Ge on the Si site complexed with a vacancy on the C sublattice in 4H-carborundum (at the h site of Si and the k site of C, spin moment 1 μB in charge state +1 and 0 μB in charge state 0) was studied in DD-r²SCAN + one-dimensional multiphonon theory with HSE06 coupling (remark: a lower electronic state was found; such values missed their lab check badly, and real capture can be far faster), where its direct MPE hole capture cross section at 300 K (initial charge 0) equals 1.1e-19 cm².